{"compound": "LiGaS2", "space_group": "Pna21", "method": "r2SCAN meta-GGA", "electronic permittivity": 4.54, "lowest optical vibration at Γ [cm⁻¹]": 79, "highest vibration at Γ, with the longitudinal shift [cm⁻¹]": 442, "mean frequency of the polar vibrations [cm⁻¹]": 270}
{"compound": "SrCa3La2Bi2O12", "space_group": "P1", "method": "r2SCANh", "electronic permittivity": 3.95, "lowest optical vibration at Γ [cm⁻¹]": 71, "highest vibration at Γ, with the longitudinal shift [cm⁻¹]": 648}
{"compound": "anatase TiO2", "space_group": "I41/amd", "experiment": "electronic permittivity = 6.25 (anatase, single crystal, from square of refractive index)", "method": "r2SCANh", "electronic permittivity": 5.55, "lowest optical vibration at Γ [cm⁻¹]": 142, "highest vibration at Γ, with the longitudinal shift [cm⁻¹]": 882}
{"compound": "Sc2Zr5O13", "space_group": "R3, No. 146", "method": "r2SCAN meta-GGA", "electronic permittivity": 4.87, "lowest optical vibration at Γ [cm⁻¹]": 75, "highest vibration at Γ, with the longitudinal shift [cm⁻¹]": 755, "mean frequency of the polar vibrations [cm⁻¹]": 141}
{"compound": "ordered AlSb0.5P0.5", "space_group": "P-4m2, No. 115", "method": "HSEsol", "electronic permittivity": 8.80, "lowest optical vibration at Γ [cm⁻¹]": 103, "highest vibration at Γ, with the longitudinal shift [cm⁻¹]": 434}
{"compound": "Tl3NbO4", "space_group": "Imm2, No. 44", "method": "r2SCANh", "electronic permittivity": 4.58, "lowest optical vibration at Γ [cm⁻¹]": 21, "highest vibration at Γ, with the longitudinal shift [cm⁻¹]": 843}
{"compound": "CrVO4-type InPO4", "space_group": "Cmcm", "method": "B3LYP", "electronic permittivity": 2.94, "lowest optical vibration at Γ [cm⁻¹]": 90, "highest vibration at Γ, with the longitudinal shift [cm⁻¹]": 1191}
{"compound": "cubic BaSnO3", "experiment": "electronic permittivity = 3.39 (single crystal, 298 K, melt-grown, ellipsometry)", "method": "r2SCAN meta-GGA", "electronic permittivity": 4.35, "lowest optical vibration [cm⁻¹]": 132, "highest vibration at Γ, with the longitudinal shift [cm⁻¹]": 710}
{"compound": "ordered Rb0.8Na0.2TaO3", "space_group": "Pm, No. 6", "method": "r2SCANh", "electronic permittivity": 4.53, "lowest optical vibration at Γ [cm⁻¹]": -22, "highest vibration at Γ, with the longitudinal shift [cm⁻¹]": 903}
{"compound": "Na3GaS3", "space_group": "P21/c, No. 14", "method": "r2SCAN meta-GGA", "electronic permittivity": 3.66, "lowest optical vibration at Γ [cm⁻¹]": 52, "highest vibration at Γ, with the longitudinal shift [cm⁻¹]": 410, "mean frequency of the polar vibrations [cm⁻¹]": 101}
{"compound": "HfOS", "space_group": "P213, No. 198", "method": "r2SCAN meta-GGA", "electronic permittivity": 6.52, "lowest optical vibration at Γ [cm⁻¹]": 108, "highest vibration at Γ, with the longitudinal shift [cm⁻¹]": 635, "mean frequency of the polar vibrations [cm⁻¹]": 261}
{"compound": "Ca2Nb2O7", "space_group": "P21", "method": "r2SCANh", "electronic permittivity": 4.24, "lowest optical vibration at Γ [cm⁻¹]": 60, "highest vibration at Γ, with the longitudinal shift [cm⁻¹]": 906}
{"compound": "monoclinic InVO4", "space_group": "C2/m, No. 12", "method": "HSE06 hybrid DFT", "electronic permittivity": 3.63, "lowest optical vibration at Γ [cm⁻¹]": 48, "highest vibration at Γ, with the longitudinal shift [cm⁻¹]": 1084}
{"compound": "AcAlO3", "space_group": "Pm-3m, No. 221", "method": "r2SCAN meta-GGA", "electronic permittivity": 4.14, "lowest optical vibration at Γ [cm⁻¹]": 179, "highest vibration at Γ, with the longitudinal shift [cm⁻¹]": 682, "mean frequency of the polar vibrations [cm⁻¹]": 204}
{"compound": "BaLa4Ti4O15", "space_group": "P3c1", "method": "HSE06 hybrid DFT", "electronic permittivity": 4.87, "lowest optical vibration at Γ [cm⁻¹]": 42, "highest vibration at Γ, with the longitudinal shift [cm⁻¹]": 808}
{"compound": "LuGaO3", "space_group": "P63cm, No. 185", "method": "r2SCAN meta-GGA", "electronic permittivity": 3.97, "lowest optical vibration at Γ [cm⁻¹]": 76, "highest vibration at Γ, with the longitudinal shift [cm⁻¹]": 715}
{"compound": "Gd3InO6", "space_group": "R-3", "method": "HSE06, on the structure from r2SCAN", "electronic permittivity": 3.75}
{"compound": "Mg2GaSbN4", "space_group": "Pc", "method": "r2SCAN meta-GGA", "electronic permittivity": 5.08, "lowest optical vibration at Γ [cm⁻¹]": 129, "highest vibration at Γ, with the longitudinal shift [cm⁻¹]": 764, "mean frequency of the polar vibrations [cm⁻¹]": 515}
{"compound": "Cs3Tl(SO4)2", "space_group": "Pmn21, No. 31", "method": "r2SCAN meta-GGA", "electronic permittivity": 2.65, "highest vibration at Γ, with the longitudinal shift [cm⁻¹]": 1155}
{"compound": "Ti3GeO8", "space_group": "Cmmm, No. 65", "method": "r2SCAN meta-GGA", "electronic permittivity": 6.24, "lowest optical vibration at Γ [cm⁻¹]": -107, "highest vibration at Γ, with the longitudinal shift [cm⁻¹]": 817}
{"compound": "gamma-Ca2SiO4", "space_group": "Pnma, No. 62", "method": "HSE06 hybrid DFT", "electronic permittivity": 2.71, "lowest optical vibration at Γ [cm⁻¹]": 81, "highest vibration at Γ, with the longitudinal shift [cm⁻¹]": 1020}
{"compound": "Na2ZnSiO4", "space_group": "Pc", "method": "r2SCANh", "electronic permittivity": 2.56, "lowest optical vibration at Γ [cm⁻¹]": 101, "highest vibration at Γ, with the longitudinal shift [cm⁻¹]": 1002}
{"compound": "Mn3PaO6", "space_group": "P1, No. 1", "method": "HSE06, on the structure from r2SCAN", "electronic permittivity": 4.67}
{"compound": "chalcopyrite BeGeP2", "method": "r2SCAN meta-GGA", "electronic permittivity": 9.57, "lowest optical vibration at Γ [cm⁻¹]": 145, "highest vibration at Γ, with the longitudinal shift [cm⁻¹]": 614, "largest principal static permittivity": 10.91}
{"compound": "SrZrSi2O7", "space_group": "P21/c, No. 14", "method": "r2SCAN meta-GGA", "electronic permittivity": 3.09}
{"compound": "Li4Mn2Ti3V3O16", "space_group": "P1, No. 1", "method": "HSE06, on the structure from r2SCAN+U", "electronic permittivity": 4.55}
{"compound": "RhBO3", "space_group": "R-3c, No. 167", "method": "PBE0", "electronic permittivity": 5.17, "lowest optical vibration at Γ [cm⁻¹]": 287, "highest vibration at Γ, with the longitudinal shift [cm⁻¹]": 1386}
{"compound": "Hg4CdAs2I4", "space_group": "P21, No. 4", "method": "r2SCAN meta-GGA", "electronic permittivity": 7.06}
{"compound": "Sr3W2O9", "space_group": "R-3c, No. 167", "method": "HSE06 hybrid DFT", "electronic permittivity": 4.12, "lowest optical vibration at Γ [cm⁻¹]": -59, "highest vibration at Γ, with the longitudinal shift [cm⁻¹]": 918}
{"compound": "In4SnSe4", "space_group": "Pa-3", "method": "r2SCAN meta-GGA", "electronic permittivity": 8.93}
{"compound": "Ba3CdNb2O9", "space_group": "P-3m1, No. 164", "method": "r2SCAN meta-GGA", "electronic permittivity": 4.62, "lowest optical vibration at Γ [cm⁻¹]": 69, "highest vibration at Γ, with the longitudinal shift [cm⁻¹]": 816}
{"compound": "Ti2SnO6", "space_group": "P42/mnm, No. 136", "method": "r2SCANh", "electronic permittivity": 5.36, "lowest optical vibration at Γ [cm⁻¹]": -54, "highest vibration at Γ, with the longitudinal shift [cm⁻¹]": 811}